With MACE-MPA-0 (machine-learned potential), we obtain for Pd2NiSi4 (C2/m) (-0.8% uniaxial strain along [100]) a cell volume per atom of 14.9 Å^3/atom.